La10S19 in P4_2/n | r2SCAN shifted to the HSE06 gap | zero-frequency electronic refractive index: 2.68 | ion-clamped dielectric constant: 7.21 | RI at 589 nm: 2.94 | long-wavelength Δn: 0.149 | optical birefringence at 589 nm: 0.238 | threshold energy for direct absorption of 1 per micrometer: 2.55 eV
Y2PtAg3 in Pmm2 | r²SCAN | mean atoms-in-molecules (AIM) charge on Y: 1.73 e | mean atoms-in-molecules (AIM) charge on Pt: -1.48 e | mean atoms-in-molecules (AIM) charge on Ag: -0.66 e
Y2SnI2 in R-3m | r2SCAN+rVV10 | Y 4d orbital occupancy per atom: 1.9 | Y 4d-band center vs. VBM (occupied states): -2.56 eV | Sn 5s orbital occupancy per atom: 1.4 | Sn 5s-band center vs. VBM (occupied states): -7.05 eV | Sn 5p orbital occupancy per atom: 3.3 | Sn 5p-band center vs. VBM (occupied states): -1.40 eV
La8RuRhPt2 in P2/m | r²SCAN | total DOS at the Fermi energy calculated with SOC: 0.80 per eV per atom | binding energy per atom relative to free atoms (SOC included): 5.00 eV/atom
FePd2F8 in C2/m | r2SCAN+U | stiffness coefficient c46: 1.9 GPa
NaCmSiO4 in Pnma | r²SCAN | largest sphere-integrated spin magnetisation: 6.36 μ_B | total energy of the lowest non-AM ordering minus that of the lowest AM ordering: 0.0 meV per magnetic atom
RbAgZnTe2 in Cmme | r2SCAN+rVV10 | energy separation ΔE to the next valence band: 0.22 eV
Hf2MoAg in P4/mmm | r²SCAN | optical reflectivity R at 450 nm: 45 % | optical reflectivity R at 550 nm: 44 % | optical reflectivity R at 633 nm: 49 % | optical reflectivity R at 650 nm: 50 %
Sr2MnPt3Sb4 in P-4m2 | r²SCAN | resistivity–mean free path product along the worst axis: 61.5 ×10⁻¹⁶ Ω m² | degree of transport spin polarisation: 31 %
Sr2Cu3Ga4Ge in P-4m2 | r²SCAN | real part of the dielectric constant at a wavelength of 633 nm: -10 | imaginary part of the dielectric constant at a wavelength of 633 nm: 19
MoNi2Ir in I-4m2 | r²SCAN | Bader volume averaged over Mo sites: 12.4 Å³ | Bader volume averaged over Ni sites: 10.6 Å³ | Bader volume averaged over Ir sites: 16.8 Å³
RbZn13 in Fm-3c | r²SCAN | shear modulus: 60.6 GPa | Young's modulus (Y): 143 GPa | Poisson's ratio (μ): 0.18 | ρ_calc: 6.82 g/cm3 | K: 75.2 GPa | universal elastic anisotropy index: 0.07